Simulation summary

| crystal | symmetry | system | functional | surface energy [J m⁻²] |
|---|---|---|---|---|
| Co2YGe2 | P4/nmm, no. 129 | (100) surface plane, 8.0-Å-thick slab | SG4 | 1.7 |